* O dangling bond (backed by one Si) with added F near the interface of SiO2 on Si(001), 4.0 Å into the a-SiO2 from interface 1: HISS (remark: one site in one model; a lower structure may be missing; the passivant doesn't stay bonded at the defect; the defect moves or rebonds away from this site; the same calculation in HSE06 missed its lab check) (-1/-2) charge transition level above the Si VBM 0.80 eV
* decomposition of *HCOOH to *HCO and *OH on CH2CHCHCH2-modified Mo(110) (CH2CHCHCH2 coverage 1.8 nm⁻²), surface cell area 1.12 nm²: RPBE//rev-vdW-DF2 (remark: the layer has a lower arrangement that the search missed) activation barrier relative to the adsorbed reactant 0.17 eV, activation energy of the reverse reaction from the separately adsorbed products 1.52 eV, E_TS(covered) − E_TS(clean), both relative to the gas phase 0.09 eV
* α-cristobalite SiO2(101) surface with 4.9 single silanol groups per nm², band of the rock of CH3 bonded to N (mixed with the N-C stretch of CH3 bonded to N; antisymmetric deformation of CH3 bonded to N; the highest in wavenumber of 3 such; one mode per cell) at the reacting site after the step O-Hf(C5H5)(NMe2)2* → O-HfH(C5H5)(NMe2)* + MeN=CH2 (earlier: HfCp(NMe2)3 binds at O-H and loses NMe2 as HNMe2), cell area 1.6 nm²: r2SCAN+rVV10 (remark: the product may have lower forms) weight of the assigned motion in the band 52 %
* a-Ga-Zn-O (cation ratio Ga:Zn = 2:1), Ga atom (bonded to 4 O; 3.70 Å from the defect) at interstitial H (charge -1; as H on metal; nearest metals Ga at 1.6 Å, Zn at 1.8 Å, Zn at 3.0 Å, Ga at 3.4 Å and Ga at 3.4 Å): r²SCAN (remark: such values missed their lab check; a learned potential made the glass; usually not the lowest form at this charge) quadrupole interaction constant C_Q of the ⁷¹Ga nucleus -14.8 MHz, electric field gradient asymmetry parameter 0.65